Calculated properties

Compound	Symmetry	System	Theory	V/N [Å3/atom]
ZrTiPt2Si4	Pm	+1.5% biaxial strain in the (010) plane	DFT (PBE)	15.5
Hf$_3$TiN$_4$	C2/m	under biaxial strain of +1.5% in the (010) plane	DFT (PBE)	11.5
KBa$_2$V$_3$O$_{10}$	P4/mmm	-	PBE+U	14.0
HfTiGe$_2$O$_8$	I$\bar{4}$m2	-	DFT-LDA	10.9